amorphous HfO2 with 6.7 OH per nm², reaction [C2H5O]* + Hf(NEtMe)4 → NEtMe* + [C2H5O]Hf(NEtMe)3 (Hf(NEtMe)4 = tetrakis(ethylmethylamido)hafnium) at a full inhibitor layer of ethanol (bound by EtOH + OH* → C2H5O* + H2O; 5.9 per nm²), 1.19 nm² cell, gas at 10 Pa / transition-state theory on rev-vdW-DF2//r²SCAN+rVV10 (remark: not checked against measurements; crowded by its periodic images; from a constrained structure, not a true saddle; one patch of a glass that a learned potential made; with estimated vibrations) / Arrhenius activation energy for reaction from the adsorbed state (250 °C) 3.04 eV / log10 of the first-order rate constant for reaction of the adsorbed species, in s⁻¹, at 250 °C -19.9
amorphous SiO2 with 4.1 OH per nm², reaction Mo(CO)6 → Mo(CO)5* + CO at a full inhibitor layer of (dimethylamino)dimethyl(octyl)silane (bound by SiMe2(nOct)(NMe2) + H* → SiC10H23* + C2H7N; 2.8 per nm²), less one molecule per cell,, 1.45 nm² cell, gas at 10 Pa / transition-state theory on rev-vdW-DF2//r²SCAN+rVV10 (remark: not checked against measurements; one patch of a glass that a learned potential made; the reference layer relaxed to a lower form; the slab has a lower form; with estimated vibrations) / Arrhenius activation energy for reaction from the adsorbed state (250 °C) 1.58 eV / log10 of the first-order rate constant for reaction of the adsorbed species, in s⁻¹, at 250 °C -3.3 / log10 of the backward rate constant (s⁻¹) at 250 °C 5.8 / log10 of the reactive uptake coefficient at 250 °C -16.3
clean (111) surface of copper, reaction [C4H9S]* + TiI4 → I* + [C4H9S]TiI3 at a full inhibitor layer of butanethiol (bound by BuSH → C4H9S* + ½ H2; 6.1 per nm²), less one molecule per cell,, 1.48 nm² slab cell, gas phase at 10 Pa / transition-state theory on rev-vdW-DF2//r²SCAN+rVV10 (remark: not checked against measurements; from a constrained structure, not a true saddle; the top may be a constrained point on the way into the layer; with estimated vibrations) / Arrhenius activation energy for reaction from the adsorbed state (400 °C) 1.98 eV / log10 of the first-order rate constant for reaction of the adsorbed species, in s⁻¹, at 400 °C -1.7 / log10 of the backward rate constant (s⁻¹) at 400 °C -1.9 / log10 of the reactive uptake coefficient at 400 °C -14.4
clean (110) surface of tungsten, reaction ZrCp(NMe2)3 → C11H22N3Zr* + H* (by C-H scission; ZrCp(NMe2)3 = (cyclopentadienyl)tris(dimethylamido)zirconium) at a full inhibitor layer of (dimethylamino)trimethylsilane (bound by SiMe3(NMe2) → SiC5H14N* + ½ H2; 2.0 per nm²), less one molecule per cell,, 1.48 nm² slab cell, gas phase at 10 Pa / transition-state theory on optB88-vdW//r²SCAN+rVV10 (remark: not checked against measurements; an unconfirmed saddle; with estimated vibrations) / Arrhenius activation energy for reaction from the adsorbed state (250 °C) 0.45 eV / log10 of the first-order rate constant for reaction of the adsorbed species, in s⁻¹, at 250 °C 8.7 / log10 of the backward rate constant (s⁻¹) at 250 °C 6.0 / log10 of the reactive uptake coefficient at 250 °C 0.0
clean (0001) surface of ruthenium, reaction CCTBA → Co2(CO)5(C6H10)* + CO* (CCTBA = dicobalt hexacarbonyl tert-butylacetylene) at a full inhibitor layer of aniline (bound by aniline → C6H6N* + ½ H2; 1.9 per nm²), 1.57 nm² slab cell, gas phase at 10 Pa / transition-state theory on optB88-vdW//r²SCAN+rVV10 (remark: not checked against measurements; from a constrained structure, not a true saddle; the top may be a constrained point on the way into the layer; with estimated vibrations) / Arrhenius activation energy for reaction from the adsorbed state (250 °C) 0.05 eV / log10 of the first-order rate constant for reaction of the adsorbed species, in s⁻¹, at 250 °C 9.3 / log10 of the reactive uptake coefficient at 250 °C 0.0